DFT results

According to DFT (r2SCAN), orthorhombic Ca3Ni2Sn3 [Cmcm, No. 63] has a stiffness matrix element C44 of 28.6 GPa, a stiffness matrix element C55 of 36.6 GPa and a stiffness matrix element C66 of 30.0 GPa.

According to DFT (r2SCAN), tetragonal LiSr2C3H [P4/mbm, No. 127] has an effective mass of conduction electrons within the a–b plane of 1.1 m0 and an electron effective mass along the c axis of 0.67 m0.

According to DFT (r2SCAN), orthorhombic LuPd2Ge [Pnma, No. 62] has an unscreened plasma energy of the conduction electrons of 2.56 eV, a lowest bare plasma energy over all polarisations of 2.21 eV, a ħω of the lowest plasmon of 13.96 eV, a solar absorptance of an opaque sample of 46 %, a T_vis of a 10 nm film of 23 % and a hyperbolic window width of 0.00 eV.

At the r2SCAN+rVV10 level, monoclinic Ba2GaSbN [P21/m, No. 11] shows an unscreened plasma energy of the conduction electrons of 2.16 eV, a lowest bare plasma energy over all polarisations of 1.03 eV, a ħω of the lowest plasmon of 0.92 eV, a photon-energy span of the clear window above the plasmon of 0.00 eV, a solar absorptance of an opaque sample of 69 % and a T_vis of a 10 nm film of 49 %.

At the r2SCAN+rVV10 level, monoclinic CsNaZnS2 [C2/c, No. 15] (remark: elastically unstable) shows a stiffness matrix element C44 of 0.9 GPa, a stiffness matrix element C55 of 11.0 GPa, a stiffness matrix element C66 of 19.0 GPa, a stiffness matrix element C15 of 4.3 GPa, a stiffness matrix element C25 of -1.0 GPa and a stiffness matrix element C35 of -1.6 GPa.

At the DFT (r2SCAN) level, orthorhombic Y2ZnSi3 [Imm2, No. 44] shows a Re(ε) at 633 nm of 0.34 and an imaginary part of the dielectric function at 633 nm of 19.

At the DFT (r2SCAN) level, monoclinic Rb3GdF6 [C2/m, No. 12] shows an effective density of states at the valence band edge at 300 K of 2.4e+21 cm^-3, a valence-band separation Ev1 − Ev2 within the VBM spin channel of 0.00 eV and an absolute VBM↑–VBM↓ separation of 0.81 eV.

At the r2SCAN+U level, trigonal KTi3Si2O(PO4)6 [P-31c, No. 163] shows an average partial charge on potassium by Bader partitioning of 0.94 e, an average partial charge on titanium by Bader partitioning of 2.43 e, an average partial charge on silicon by Bader partitioning of 3.37 e, an average partial charge on phosphorus by Bader partitioning of 3.91 e and an average partial charge on oxygen by Bader partitioning of -1.54 e.